DFT-LDA gives the (10-10) surface of Cs2ScCoBr6 [P-3m1] (6.6 Å film) an EA of 2.59 eV.
r2SCAN+SOC gives trigonal Ag₅O₆Pb₂ [P-31m] an electronic density of states near the Fermi level (within about 0.4 eV) of 0.101 states/eV per atom.
GGA-PBEsol gives orthorhombic BiGaO₃ [Pmc2₁] a volume of 12.8 Å3/atom.
GGA-PBEsol predicts that monoclinic NbO₈Sc₂Ta [Cm] has an electron effective mass m* of 1.02 m_e.
GGA-PBEsol predicts that the (11-20) facet of rhombohedral Ca₂CuMg₂ [R-3m] (5.2 Å thick film) has a surface energy σ of 0.65 J m-2.
PBEsol+SOC gives the (110) facet of B2 NpTe (10.4 Å thick film) an electronic density of states near the Fermi level (within about 0.2 eV) of 2.829 states/eV per atom, a largest single-site spin moment (m_max) of 4.033 μB and a largest absolute orbital contribution to an atom's magnetic moment of 3.539 μB.
HSE gives a neutral Ir antisite on the Zn site (Ir_Zn) in trigonal Ir₂Sn₂Zn [P-3m1] (30 atoms per supercell) an electronic density of states near the Fermi level (within about 0.4 eV) of 0.316 states/eV per atom.
rMS-RPBEl gives a neutral vacant Ga site (Va_Ga) (site 1 of 3) in orthorhombic AlGa₅Mg₆ [Immm] (36-atom cell, μi = μi(pure element)) (remark: doubtful: it includes the strain energy of another functional's geometry) a formation enthalpy of 0.80 eV.
r2SCAN-L predicts that Bi on the W site (Bi_W) in β-P₂W (1-in-12 replacement) (remark: doubtful: it includes the strain energy of another functional's geometry) has a substitutional energy of 4.90 eV.
LAK gives monoclinic Ge₃LaPt [P2/m] an electronic density of states near the Fermi level (within about 0.4 eV) of 0.294 states/eV per atom.
BEEF-vdW predicts that Ru2Si [Pnma] has a volume of 13.3 Å3/atom.
SG4 gives the (100) facet of tetragonal Nb₆PdV [I4/mmm] (9.1 Å thick film) an electronic density of states near the Fermi level (within about 0.2 eV) of 1.114 states/eV per atom.
WC gives the (110) facet of tetragonal TiVZn₄ [P4/mmm] (5.8 Å thick film) (remark: doubtful: it includes the strain energy of another functional's geometry) a surface energy σ of 2.20 J m-2.
GGA-PBEsol predicts that a neutral Pt self-interstitial (Ptᵢ) in tetragonal CuGe₃Pt₄Y₂ [P-4m2] (30-atom cell, μi = μi(pure element)) has a formation enthalpy of 1.05 eV.
HSE gives a neutral vacant Ta site (Va_Ta) in trigonal FeK₃O₉Ta₂ [P-3m1] (30 atoms per supercell) a calculated largest spacing between adjacent energy levels near the Fermi level of 0.661 eV, a calculated occupied-unoccupied gap of 0.000 eV, a net spin magnetisation per cell of 11 μB and a largest single-site spin moment (m_max) of 2.592 μB.
r2SCAN+D3(BJ) predicts that GaSI [Pmn21] has a calculated VBM–CBM gap of 1.46 eV.
r2SCAN+rVV10 predicts that trigonal Hf₆NiSe₂ [P31m] has an electronic density of states near the Fermi level (within about 0.4 eV) of 0.548 states/eV per atom.
vdW-DF-C09 predicts that the (101) facet of tetragonal AgAu₄Mn [P4/mmm] (6.3 Å thick film) (remark: not the ground state) has an electronic density of states near the Fermi level (within about 0.2 eV) of 0.377 states/eV per atom, a spin polarization ratio near the Fermi energy of -23.22 % and a largest single-site spin moment (m_max) of 4.134 μB.
DFT-LDA predicts that Rb3NbSeSTe2 [Cm] has an electron effective mass m* of 0.91 m_e.
r2SCAN+D3(BJ)-ATM+SOC predicts that the (11-20) facet of trigonal MoNbTi [P3m1] (11.2 Å thick film) has a workfunction of 4.51 eV.
GGA-PBEsol predicts that Tl on the In site (Tl_In) in cubic InPdPtSc [F-43m] (1-in-8 replacement) has an electronic density of states near the Fermi level (within about 0.4 eV) of 0.486 states/eV per atom.
MACE-MPA-0 (machine-learned potential) gives the (100) facet of monoclinic C₂N₃Ti₃Zr₂ [C2/m] (4.5 Å thick film) a surface energy σ of 3.45 J m-2.
Stillinger-Weber (force field) gives Cd4HgTe5 [Cm] (remark: without LO-TO splitting) an ω_max(Γ) of 201 cm⁻¹.
r²SCAN gives Te on the Mo site (Te_Mo) (site 1 of 2) in beta′-MoO₃ [P2₁/c] (1-in-8 replacement) (remark: doubtful: the cell isn't fully relaxed) a calculated largest spacing between adjacent energy levels near the Fermi level of 2.145 eV and a calculated occupied-unoccupied gap of 2.145 eV. Experimentally, undoped MoO3 (α) has a band gap of 3.0 eV (approximate, reported values vary from 2.7 to 3.2 eV).